Within r²SCAN, glassy Zr₂₃Sc₁₂.₄O₆₄.₆ (remark: a learned potential made the glass) is found to have a static dielectric constant of 23.5.
glassy Al–Sr–O–N (37.8 at.% Al, 5.7 at.% Sr, 44.6 at.% O and 11.9 at.% N) was studied in r²SCAN with HSE06's shift (remark: a learned potential made the glass), where its calculated Tauc gap equals 4.73 eV and its refractive index at 633 nm equals 1.773.
Within r²SCAN+rVV10, glassy GaAsTe (atomic ratio Ga:As:Te = 19:29:52) (remark: a learned potential made the glass) is found to have a density of 5.337 g/cm³, a Young's modulus of 25.7 GPa, a mean coordination of 2.89, a mean bond length of 2.631 Å and a formation energy of -0.0765 eV/atom.
glassy GeAsSbSe (atomic ratio Ge:As:Sb:Se = 21:19:22:38) was studied in r²SCAN (remark: a learned potential made the glass), where its static dielectric constant equals 19.5.
Within r²SCAN+rVV10, glassy Al₁₇Si₁₀.₆La₁₀.₂O₆₂.₁ (remark: a learned potential made the glass) is found to have a density of 3.914 g/cm³, a Young's modulus of 89.2 GPa, a mean coordination of the cations of 4.93, a mean bond length of 2.034 Å and a formation energy of -3.31 eV/atom.
Within r²SCAN with HSE06's shift, glassy Zr₂₀.₂La₁₂.₄Hf₂.₈O₆₄.₆ (remark: a learned potential made the glass) is found to have a calculated Tauc gap of 5.23 eV and a refractive index at 633 nm of 2.117.
glassy Hf₂₁.₉Nb₉.₈O₆₈.₃ was studied in r²SCAN (remark: a learned potential made the glass), where its static dielectric constant equals 21.0.
Within r²SCAN, amorphous Si80B20 oxide (remark: a learned potential made the glass) is found to have a static dielectric constant of 3.72.
glassy BN (atomic ratio B:N = 71:29, mass density 2.397 g cm⁻³) was studied in r²SCAN+rVV10 (remark: a learned potential made the glass), where its Young's modulus equals 287 GPa, its mean coordination equals 4.14, its mean bond length equals 1.643 Å, its formation energy equals -0.371 eV/atom and its pressure equals -1.2 GPa.
glassy GeSiTe (atomic ratio Ge:Si:Te = 49:14:37) was studied in r²SCAN+rVV10 (remark: a learned potential made the glass), where its density equals 5.035 g/cm³, its Young's modulus equals 41.7 GPa, its mean coordination equals 3.26, its mean bond length equals 2.556 Å and its formation energy equals 0.0944 eV/atom.
glassy GeSbTeSe (atomic ratio Ge:Sb:Te:Se = 31:19:6:44) was studied in r²SCAN with HSE06's shift (remark: a learned potential made the glass), where its refractive index at 1550 nm equals 3.836.
glassy GaSbSeS (atomic ratio Ga:Sb:Se:S = 29:18:29:24) was studied in r²SCAN with HSE06's shift (remark: a learned potential made the glass), where its refractive index at 1550 nm equals 2.957.
Within r²SCAN+rVV10, amorphous As36Ge20Te44 (remark: a learned potential made the glass) is found to have a density of 5.253 g/cm³, a Young's modulus of 24.0 GPa, a mean coordination of 2.78, a mean bond length of 2.591 Å and a formation energy of 0.0838 eV/atom.
Within r²SCAN with HSE06's shift, glassy In₁₉.₄Sn₁₁Zn₄.₆Ge₃O₆₁.₉ (remark: a learned potential made the glass) is found to have a refractive index at 633 nm of 2.075.
Within r²SCAN+rVV10, glassy AsSbSe (atomic ratio As:Sb:Se = 24:35:41) (remark: a learned potential made the glass) is found to have a density of 5.229 g/cm³, a Young's modulus of 21.2 GPa, a mean coordination of 2.68, a mean bond length of 2.626 Å and a formation energy of -0.0638 eV/atom.
glassy La–Al–Hf–O–N (22.2 at.% La, 12.2 at.% Al, 9.1 at.% Hf, 30 at.% O and 26.6 at.% N) was studied in r²SCAN with HSE06's shift (remark: a learned potential made the glass), where its calculated Tauc gap equals 3.25 eV and its refractive index at 633 nm equals 2.296.
glassy AsTeSe (atomic ratio As:Te:Se = 7:15:78) was studied in r²SCAN+rVV10 (remark: a learned potential made the glass), where its density equals 4.559 g/cm³, its Young's modulus equals 13.9 GPa and its mean coordination equals 2.12.
glassy Zr₂₄.₆La₇.₇Bi₂.₈O₆₄.₉ was studied in r²SCAN+rVV10 (remark: a learned potential made the glass), where its density equals 5.996 g/cm³, its Young's modulus equals 117 GPa, its mean coordination of the cations equals 6.58, its mean bond length equals 2.243 Å and its formation energy equals -3.54 eV/atom.
Within r²SCAN with HSE06's shift, glassy Sn₂₆Ga₅.₇Zn₃.₉O₆₄.₄ (remark: a learned potential made the glass) is found to have a calculated Tauc gap of 2.21 eV and a refractive index at 633 nm of 2.060.
Within r²SCAN with HSE06's shift, glassy In₂₀.₂Ga₁₈.₂Zn₂O₅₉.₆ (remark: a learned potential made the glass) is found to have a refractive index at 633 nm of 2.025.
Within r²SCAN, melt-quenched amorphous MoTiNb (atomic ratio Mo:Ti:Nb = 72:16:12) (remark: a learned potential made the glass) is found to have a density of 8.853 g/cm³, a mean coordination of 13.0, a mean bond length of 2.909 Å and a formation energy of 0.224 eV/atom.
Within r²SCAN, amorphous Zn59In41 oxide (remark: a learned potential made the glass) is found to have a static dielectric constant of 14.0.
Within r²SCAN+rVV10, HfO2/Ga2O3-doped SnO2 glass (13.2 mol% HfO2 and 9.9 mol% Ga2O3) (remark: a learned potential made the glass) is found to have a density of 6.862 g/cm³, a Young's modulus of 130 GPa, a mean coordination of the cations of 5.84, a mean bond length of 2.052 Å and a formation energy of -2.02 eV/atom.
glassy Ta₁₂.₉Zr₁₂.₆La₆.₈O₆₇.₇ was studied in r²SCAN with HSE06's shift (remark: a learned potential made the glass), where its calculated Tauc gap equals 4.96 eV and its refractive index at 633 nm equals 2.132.